Calculated properties

## 4H-SiC (P63mc), interstitial C, 4H polytype, charge +1, spin 1/2, about C1 symmetry
DD-PBE0 on HSE06 geometries results
combined contribution of all carbon atoms to the net spin magnetisation: 0.83 electrons
combined contribution of all silicon atoms to the net spin magnetisation: 0.17 electrons